DFT results

Within r²SCAN+rVV10, tetragonal intermetallic Sr$_{2}$PdPt$_{3}$Bi$_{4}$ in P-4m2, #115 is found to have a formation energy of -0.61 eV per atom.
Within r2SCAN, tetragonal intermetallic YZr$_{2}$Co$_{3}$ in P4/mmm, #123 is found to have a formation energy of -0.26 eV per atom.
stoiberite (Cu$_{5}$V$_{2}$O$_{10}$) was studied in r²SCAN+U, where its formation energy equals -1.44 eV per atom.
monoclinic AmTiO$_{3}$Cl in C2/m, #12 was studied in r2SCAN, where its formation energy equals -3.16 eV per atom.
monoclinic intermetallic Zr$_{2}$In in C2/m, #12 was studied in r2SCAN, where its formation energy equals -0.30 eV per atom.
Within r2SCAN, tetragonal intermetallic MgFePt$_{2}$ in P4/mmm, #123 is found to have a formation energy of -0.60 eV per atom.
Within r2SCAN, tetragonal intermetallic TaIr$_{2}$Pd in P4/mmm, #123 is found to have a formation energy of -0.56 eV per atom.
orthorhombic potassium lutetium iron oxide (KLuFeO$_{3}$) in Cmcm, #63 was studied in r²SCAN+U, where its formation energy equals -2.42 eV per atom.
monoclinic lithium samarium bismuth sulfide (Li$_{3}$SmBi$_{2}$S$_{6}$) in C2/m, #12 was studied in r2SCAN, where its formation energy equals -1.26 eV per atom.
Within r2SCAN, tetragonal intermetallic YPd$_{7}$Ga$_{2}$ in I4/mmm, #139 is found to have a formation energy of -0.69 eV per atom.
hexagonal titanium nickel phosphide (Ti$_{6}$NiP$_{2}$) in P-62m, #189 was studied in r2SCAN, where its formation energy equals -0.86 eV per atom.
Within r2SCAN, Rb3Rh2IrSe6 in C2/m is found to have a formation energy of -0.81 eV per atom.
monoclinic sodium calcium uranium oxide (Na$_{6}$Ca$_{3}$U$_{2}$O$_{12}$) in C2, #5 was studied in r2SCAN, where its formation energy equals -2.78 eV per atom.
monoclinic sodium cerium tin bromide (Na$_{2}$CeSnBr$_{8}$) in P2/m, #10 was studied in r²SCAN+rVV10, where its formation energy equals -1.51 eV per atom.
Within r2SCAN, orthorhombic tantalum iron boride (TaFeB$_{2}$) in Pnma, #62 is found to have a formation energy of -0.59 eV per atom.
Within r²SCAN+rVV10, monoclinic BaCe$_{2}$Si$_{2}$S$_{8}$ in Cc, #9 is found to have a formation energy of -1.75 eV per atom.
Within r2SCAN, cubic palladium chromium sulfide (PdCr$_{2}$S$_{4}$) in Fd-3m, #227 is found to have a formation energy of -0.80 eV per atom.
Within r²SCAN+rVV10, Sn4BiSbTe2 in P2/m is found to have a formation energy of -0.08 eV per atom.
monoclinic intermetallic Mo$_{3}$Rh$_{6}$Pt in P2$_{1}$/m, #11 was studied in r2SCAN, where its formation energy equals -0.23 eV per atom.
tetragonal ordered Ba$_{0.2}$Sr$_{0.8}$In in P4/mmm, #123 was studied in r2SCAN, where its formation energy equals -0.54 eV per atom.
Within r²SCAN+U, tetragonal K$_{3}$V$_{2}$Br$_{2}$F$_{5}$ in I4/mmm, #139 is found to have a formation energy of -2.65 eV per atom.
rhombohedral intermetallic Ba$_{3}$Pt$_{7}$In$_{2}$ in R-3m, #166 was studied in r2SCAN, where its formation energy equals -0.78 eV per atom.
Within r2SCAN, tetragonal intermetallic ZrTaGa in P4/nmm, #129 is found to have a formation energy of -0.46 eV per atom.
monoclinic Ga$_{3}$AsS$_{3}$ in Cm, #8 was studied in r2SCAN, where its formation energy equals -0.69 eV per atom.